First-principles data

We ran DFT-LDA on SnSiO₄ in Pmn2₁, no. 31 (+1.5% biaxial strain in the (100) plane) and found that its elastic strain energy is 5.509 meV/atom and its average in-plane stress (tensile positive) is 5.799 GPa.
We ran r2SCAN+rVV10 on Mo and found that its elastic modulus C44 is 108.3 GPa. In the lab, Mo (Im-3m) shows a C44 of 110 GPa (single crystal, 293 K, ultrasonic).
When WMoO6 in P4/mmm (at 2.5 GPa) is calculated with r2SCAN+rVV10, the calculated direct band gap is 0.520 eV.
When Ru₂SrBaO₆ in Fm-3m, no. 225 (-1.5% biaxial strain in the (111) plane) is calculated with DFT-LDA, the D(E) averaged from about 0.2 eV below to about 0.2 eV above E_F is 0.797 states/eV per atom, the spin polarization near E_F is 6.66 % and the max. atomic spin moment m_s is 0.640 Bohr magnetons.